ωB97M-V//ωB97X-D3(BJ) predicts that the gas-phase dissociative ionization e⁻ + SiCl3(OSiH3) → SiCl3 + SiH3O⁺ (rearranged) + 2 e⁻ (remark: not checked against measurements) has an Eth (thermochemical, 0 K) of 11.93 eV. r²SCAN+rVV10 gives a bilayer of α-In2Se3-type Ga2Se3 (fourfold side down) on α-In2Se3-type Ga2Se3 (fourfold side up) sliding from AcBbA BaAcB to AcBbA CbBaC stacking (sites lettered from the bottom, anions in capitals) (remark: not checked against measurements; rough, as the fitted sliding curve is poor; the shear stress is rough) a peak interlayer shear stress (out of AcBbA CbBaC stacking) of 303 MPa. rev-vdW-DF2//r²SCAN+rVV10 gives the reaction C2H2(g) → C2H2* (addition to dangling bonds; one C atom bonds to each site) at two neighbouring rebonded atoms at a step's foot (bare Si and bare Si) on otherwise H-covered Si(001)-2×1 with rebonded SB steps (4.73 nm² cell) (remark: not checked against measurements) a reaction energy relative to the separated reactants of -3.30 eV. HSE06 gives Au_S point defect in suspended monolayer 1T-SnS2 a lowest-energy charge state for a mid-gap Fermi level of 1 e, a highest stable charge state of 1 e and a lower limit of the stable charge-state range of 0.00 e. HSE06 on r²SCAN geometries gives an O atom (bonded to 1 In and 3 Zn at 1.94 to 2.10 Å) in a-InGaZnO (In:Ga:Zn = 5:1:6) (defect-free, quenched sample 1) (remark: such values missed their lab check; a learned potential made the glass) a ¹⁷O quadrupolar coupling constant C_Q of 1.54 MHz. ωB97X-D3(BJ) predicts that gaseous B2(OH)4 (name: tetrahydroxydiboron) has an E_ZPE of 1.891 eV. scalar-relativistic PBE0 predicts that a homonuclear pair of neutral platinum atoms in isolation (lowest electronic state found, relative to the separate atoms) (remark: not checked against measurements; lacks spin-orbit coupling, which matters here) has an interatomic potential energy U(r) at r = 1.2 Å of 126.9 eV, an interatomic potential energy U(r) at r = 1.3 Å of 80.25 eV, an interatomic potential energy U(r) at r = 1.4 Å of 49.29 eV, an interatomic potential energy U(r) at r = 1.5 Å of 29.64 eV, an interatomic potential energy U(r) at r = 1.6 Å of 17.10 eV and an interatomic potential energy U(r) at r = 1.8 Å of 3.960 eV. r²SCAN on r²SCAN+rVV10 geometries gives a C atom (in C5H7O2; bonded to H and 2 C) of reacted acetylacetone (enol) (split into C5H7O2 (on Hf) and H (on O)) on clean m-HfO2(001) (coverage 0.95 per nm²) (remark: the surface is metastable, as it has a lower form; other products may be lower) a ground-state Bader charge of C of 0.01 e, a Bader atomic charge q(C) in the core-hole final state, hole charge counted of -1.29 e and a Bader electrons gained by the adsorbate upon core-hole creation (overestimates the charge transfer) of 0.17. ωB97M-V/SMD//B3LYP-D4 predicts that Si-O acid hydrolysis of SiF3-OH by H3O⁺(aq) (3 further explicit waters, etchant at 1 mol/L, associative path) (remark: this method missed its lab check; probably too high, as the hydronium must stay beside the bond) has a reactant-complex free energy at 25 °C, referenced to the free reactants of 30.7 kJ mol⁻¹, a free energy of the Si–O bond-forming transition state TS1 relative to the isolated reactants at 25 °C of 52.4 kJ mol⁻¹, a G_rel of the 1st intermediate (adduct, T = 25 °C, referenced to separated reactants) of 45.9 kJ mol⁻¹, a free energy at 25 °C of the second activated complex (2 hydrogen transfers) relative to the sum of the individual reactant free energies of 70.3 kJ mol⁻¹, a free energy of intermediate 2 (an adduct) with respect to the isolated reactants at 25 °C of 45.3 kJ mol⁻¹ and a G_rel of the 3rd TS (Si-O bond-breaking step, T = 25 °C, zero at isolated reactants) of 53.8 kJ mol⁻¹. rev-vdW-DF2 predicts that the Br_Ir defect 2.3 Å beneath the Al/Ir-terminated (110) surface of IrAl has a Δz of Br from the topmost clean-surface atoms (positive outward) of -1.71 Å, a Br displacement from the ideal lattice site of 0.68 Å, a closest bromine–aluminum contact distance of 2.65 Å, a closest bromine–iridium contact distance of 2.66 Å, a QTAIM charge of Br of -0.69 e and a maximum relaxation distance of any host atom of 0.56 Å. transition-state theory on r²SCAN+rVV10 gives the reaction N-H* + MoCl5 → N-MoCl4* + HCl at a full inhibitor layer of HCOOH (bound by HCOOH + NH2* → CHO2* + NH3; 4.3 per nm²) on amorphous Si3N4 with 4.3 NH2 and 4.3 NH per nm² (1.16 nm² cell, gas at 10 Pa) (remark: not checked against measurements; its edge-sharing tetrahedra may be unusually reactive; one patch of a glass that a learned potential made; the slab has a lower form; with estimated vibrations) a log10(net TOF / s⁻¹) at 250 °C, without competing reactions of -1.9, a log10(net TOF / s⁻¹) at 400 °C, without competing reactions of -1.6 and a log10(net TOF / s⁻¹) at 550 °C, without competing reactions of -1.4. HISS predicts that interstitial Fe in alpha-quartz SiO2 (space group P3221) (net spin 3 μB at charge -1 and 2 μB at charge -2, in a metastable form at charge -1) (remark: such values missed their lab check) has an E_opt (vertical), electron photoionization to the conduction band from charge -2 of 2.92 eV and a vertical emission energy for radiative hole capture at charge state -2 of 6.06 eV. r²SCAN+rVV10 predicts that the reaction TaCl5 → TaCl4* + Cl* on clean (0001) surface of ruthenium (1.01 nm² cell) has a Ta–Cl separation at the saddle point for the bond that breaks of 3.09 Å, a lower bound on the imaginary frequency of the transition state of 117 cm⁻¹ and a ZPE correction to the transition-state energy, relative to the separated reactants of 0.00 eV. harmonic transition-state theory on RPBE//rev-vdW-DF2 predicts that the formation of Al(N(CH3)3)* and H* from AlH(N(CH3)3)* on the CoAl(110) surface terminated by Al and Co atoms has a log10 of the forward rate constant in s⁻¹ at 200 °C of 13.0, a log10 of the forward rate constant in s⁻¹ at 300 °C of 13.1, a log10 of the forward rate constant in s⁻¹ at 400 °C of 13.1 and a log10 of the reverse rate coefficient in s⁻¹ per surface site at 300 °C, for unit coverages of the reacting species of 10.6. r²SCAN+rVV10 gives the reaction Al-O + H2S → Al-SH + H-O of one molecule with one Al-O bond in amorphous-phase Al2O3 (at one 1.82 Å bond picked as typical, with the attacked Al bonded to 5 O, and the leaving O to 3 Al at angles of 118° and 132° to the bond, with the molecule beside it, before it reacts) (remark: a learned potential made the glass; other bonds change too) an Al–O distance for the scissile bond (attacked to departing atom) of 1.90 Å, a distance of the molecule's sulfur atom from the attacked aluminum atom of 2.54 Å, a distance between the S of the molecule and the transferred H of 1.34 Å and a r(leaving O···transferred H) of 1.84 Å. r²SCAN predicts that interstitial O at the Σ23 (5 -14 3)/(-5 -13 6) asymmetric GB of bcc Mo, θ = 40.5° (site ranked 63 of 86 from the most stable by a learned potential, 0.66 solute atoms per nm²) (remark: not checked against measurements; it moved off that site as it relaxed) has an energy of segregation from the most favorable bulk Mo site (negative for exothermic segregation) of -1.56 eV.